First-principles data

Crystal  System  Functional  Remark  Shift of the electron barrier (positive if the effective work function rises) [eV]
Cl replacing O in the TiN(001) / a-Ta2O5 / TiN(001) stack with 5.2 O atoms per nm² in excess  at interface 1, 2.2 Å away from the last atomic plane of the electrode, bonded to 1×Ta and 1×Ti, 8.6×10¹³ cm⁻²  LAK  one site in one model; only its sign was checked against measurements  -0.07
Si on Ti's site in a stack of amorphous Al2O3 between TiN(001) electrodes with 5.2 more O per nm²  1.0 Å from the electrode's outer plane at interface 1, at a site bonded to 5 N + 1 O, 8.6×10¹³ per cm²  r2SCAN  one site in one model; the defect moves or rebonds away from this site; another form of the defect shifts it differently; only its sign was checked against measurements  -0.24